DFT results

a (110)-oriented Fr2TlAlF6 surface in Fm-3m, No. 225 (9.6 Å thick film) was studied in PBEsol, where its ionization potential equals 6.62 eV. a (001)-oriented ScBiO4 surface in P2/c, No. 13 (5.3 Å thick film) was studied in HSE06, where its ionization potential equals 8.12 eV. The (010) surface of Rb2CuVS4 in Fddd (13.2 Å film) was studied in PBEsol, where its ionization potential equals 4.32 eV. a (11-20)-oriented ZnMoN2 surface in P63/mmc, No. 194 (5.8 Å thick film) was studied in r²SCAN+rVV10, where its ionization potential equals 4.08 eV. Within r2SCAN, a (100)-oriented SrCl4 surface in P-1, No. 2 (5.1 Å thick film) is found to have an ionization potential of 7.88 eV. a (100)-oriented LiCl surface in P42/mnm, No. 136 (13.1 Å thick film) was studied in PBEsol, where its ionization potential equals 7.58 eV. Within PBEsol, a (100)-oriented ordered In0.8Al0.2As surface in I-4, No. 82 (14.2 Å thick film) is found to have an ionization potential of 4.70 eV. The (010) surface of Ca2PF in Pmmn (8.5 Å film) was studied in LAK, where its ionization potential equals 2.29 eV. Within HSE06, a (010)-oriented ordered In0.6Ga0.4P surface in Imm2, No. 44 (10.1 Å thick film) is found to have an ionization potential of 5.44 eV. Within r2SCAN, a (010)-oriented Hg3S2Te surface in Cc, No. 9 (6.5 Å thick film) is found to have an ionization potential of 5.49 eV. a (100)-oriented Ag3AsS4 surface in Pmn21, No. 31 (3.9 Å thick film) was studied in BLYP+D3, where its ionization potential equals 4.89 eV. a (11-20)-oriented ordered Mg0.2Cd0.8S surface in R3m, No. 160 (8.2 Å thick film) was studied in LDA, where its ionization potential equals 6.11 eV. A (100)-oriented film of BaZrN2 (slab thickness of about 10 Å) was studied in r2SCAN, where its ionization potential equals 2.79 eV. Within LDA, the (100) surface of MgZnO2 in Pmmn (6.0 Å film) is found to have an ionization potential of 4.89 eV. a (100)-oriented ordered MgS0.8Se0.2 surface in I4/mmm, No. 139 (7.4 Å thick film) was studied in HSE06, where its ionization potential equals 5.21 eV. a (11-20)-oriented YScCu2O4 surface in P-3m1, No. 164 (5.0 Å thick film) was studied in optPBE-vdW, where its ionization potential equals 4.11 eV. Within r2SCAN, a neutral vacant O site (Vac_O) in a sheet of CaOCl (24-atom supercell) is found to have an ionization potential of 7.82 eV. Within PBEsol, a (001)-oriented BaCu2HfSe4 surface in I222, No. 23 (8.5 Å thick film) is found to have an ionization potential of 5.35 eV. a (100)-oriented BaI4 surface in P-1, No. 2 (11.5 Å thick film) was studied in HSE12, where its ionization potential equals 6.72 eV. Within MS1, a (11-20)-oriented YCuS2 surface in P3m1, No. 156 (5.8 Å thick film) is found to have an ionization potential of 4.44 eV. Within v2-sregTM, a sheet of PtSe2 in R-3m (1 layer) is found to have an ionization potential of 5.84 eV. Within HISS, a neutral vacant Te site (Vac_Te) (next to 3 Sn) in a sheet of SnZnTe2 (36-atom supercell) (remark: doubtful) is found to have an ionization potential of 5.93 eV. Within vdW-DF-cx, the (100) surface of CdZnO2 in Pna21 (11.8 Å film) is found to have an ionization potential of 5.48 eV. Within vdW-DF, a (100) film of K2MgGeSe4 (about 12 Å thick (on the ordered crystal's own axes), with S for the outermost Se) is found to have an ionization potential of 5.55 eV. Within LAK, a (001)-oriented Pb3SeTe2 surface in Immm, No. 71 (20.1 Å thick film) is found to have an ionization potential of 4.83 eV. Within LDA, a sheet of β-TeI in C2/m (1 layer) is found to have an ionization potential of 5.64 eV. a (11-20)-oriented RbTlZn2Sb2 surface in P-3m1, No. 164 (6.8 Å thick film) was studied in r2SCAN, where its ionization potential equals 3.86 eV. a (11-20)-oriented ordered Ga0.25Al0.75P0.75As0.25 surface in P3m1, No. 156 (9.7 Å thick film) was studied in TM, where its ionization potential equals 5.63 eV. Within HSE06, the (11-20) surface of BeZn2SeTe2 in P3m1 (6.1 Å film) is found to have an ionization potential of 6.05 eV. Within vdW-DF-cx, a free-standing 2D crystal of SiSe in Cmc21, No. 36 (number of layers: 3) is found to have an ionization potential of 5.02 eV. Within HSE12s, a sheet of SrGe2I6 is found to have an ionization potential of 6.53 eV. Within r2SCAN, a (100)-oriented LiGdO2 surface in Pnma, No. 62 (11.3 Å thick film) is found to have an ionization potential of 5.83 eV.